Calculated properties

2H-ScCuO2 (P63/mmc), Hg substituting for Cu, 1 in 8
functional: r2SCAN
calculated widest gap near the Fermi level: 1.109 eV
calculated gap between filled and empty levels: 0.208 eV
experiment: undoped ScCuO2 (phase not stated): optical gap 3.3 eV

W2MoTe6 (P3m1), neutral molybdenum on the tungsten site (Mo_W) (site 1 of 2), 36-atom supercell
functional: DD-r²SCANH+SOC
calculated widest gap near the Fermi level: 0.922 eV
calculated gap between filled and empty levels: 0.922 eV

YIrPtSi2 (P4/nmm), (100)-oriented surface, 10.2 Å slab
functional: PBEsol
density of states within about 0.2 eV of the Fermi level: 0.505 states/eV per atom

Mn2GeI6 (P-31m), neutral Cu interstitial, 27-atom cell
functional: PBEsol+DMFT
remark: not the ground state
largest lasting moment of a d shell in the paramagnet: 4.875 μB
largest instantaneous moment of a d shell: 4.888 μB